[harmonic transition-state theory on optB88-vdW//rev-vdW-DF2] surface reaction Si2H6(ads) → 2 SiH3(ads) on Mo(110) with (CH3)3CN preadsorbed at a coverage of 2.9 nm⁻², in-plane cell area 1.75 nm² (remark: the same calculation in rev-vdW-DF2 missed its lab check on clean surfaces' barriers; an adsorbed state may be short-lived; the path may rise further; only an estimate, as no saddle converged): log10 of the site-normalized backward rate constant in s⁻¹ at unit coverages, 300 °C = -18.7
[harmonic transition-state theory on RPBE//rev-vdW-DF2] the reaction BCl2* → BCl* + Cl* on Ru(0001) precovered with 23.6 B per nm², 1.02 nm² cell (remark: the surface itself rearranges; the layer has a lower arrangement that the search missed; the barrier may be too high, as the path starts above the reactants' lowest state; the layer rearranges into a lower form than its reference; the search may have missed a lower arrangement of the layer): log10 of the site-normalized backward rate constant in s⁻¹ at unit coverages, 300 °C = -0.2
[harmonic transition-state theory on rev-vdW-DF2] dissociation of MoOI2* into MoOI* and I* on Si-terminated hexagonal MoSi2(10-11) (remark: this method missed its lab check on barriers; the surface itself rearranges; the barrier may be too low, as DFT didn't follow the whole path): log10 of the site-normalized backward rate constant in s⁻¹ at unit coverages, 300 °C = 5.5